Compound & Space group & Case & Method & Remark & Result \\
\hline
Ba2WO5 & Pnma, no. 62 & W-site Au, site fraction 1/4 & r2SCAN+D3(BJ) & - & substitution energy 11.6 eV \\
Ba3CaIr2O9 & P-3m1, no. 164 & neutral O monovacancy (next to 1 Ir), 30-atom supercell, referenced to the pure elements & MACE-MPA-0 (machine-learned potential) & - & formation energy 3.0 eV \\
(1 1 0)-oriented NbP2 surface & C2/m, no. 12 & 6.0 Å thin film & DFT-r2SCAN & doubtful & work function 5.0 eV \\
(10-10)-oriented ScNb2B6 surface & P6/mmm, no. 191 & 9.3 Å thin film & DFT (LDA) & - & work function 5.0 eV \\
Cs3PoSe & P-6 & Sb substituting for Po (site 2 of 2), 1 in 6 & DFT-HSE06 & - & substitution energy 2.3 eV \\
Nb4WAl & C2/m & - & DFT-HSE06 & - & calculated band gap 0.0 eV \\
TiPtAu & P4/nmm & (001) surface, 8.5 Å film & AM05 & - & density of states within about 0.2 eV of the Fermi level 0.986 states/eV per atom \\
InSb & Cmcm & Co substituting for In (site 1 of 2), 16.7% Co & DFT-r2SCAN & doubtful: the cells may differ in a second way, such as a distortion that only some of them made, so their differences needn't come from the stated change & mean distance from the doped site to its 8 nearest neighbours 3.129 Å; change in volume per atom -3.540 % \\
In7As4Sb3 & R3 & - & DFT-r2SCAN & - & lattice constant a 11.78 Å; lattice constant c 10.91 Å \\
La5Sn2O12 & C2/m, no. 12 & Sn-site Al, site fraction 1/4 & DFT-r2SCAN & - & density of states within about 0.4 eV of the Fermi level 0.848 states/eV per atom \\
BaPtZn3 & I4mm, no. 107 & neutral Pt monovacancy, 25-atom supercell, referenced to the pure elements & DFT-HSE06 & doubtful: it includes the strain energy of another functional's geometry & formation energy 2.2 eV \\
InSnCrF6 & P3, no. 143 & - & LDA+U & - & electron effective mass 1.08 m_e \\
PS2 & P-3m1, no. 164 & - & PBEsol+D3(BJ) & - & density of states within about 0.4 eV of the Fermi level 0.317 states/eV per atom \\
thortveitite (Sc2Si2O7) & C2/m & As substituting for Sc, 1 in 8 & MS0 & doubtful: it includes the strain energy of another functional's geometry & substitution energy 7.8 eV \\
MoOCl3 & C2, no. 5 & - & PBEsol+DMFT & - & largest lasting moment of a d shell in the paramagnet 0.869 μB; largest instantaneous moment of a d shell 1.714 μB \\
Ga2AlTe3 & C2/m & - & SevenNet-l3i5+D3(BJ) (machine-learned potential) & - & formation energy -0.3 eV/atom \\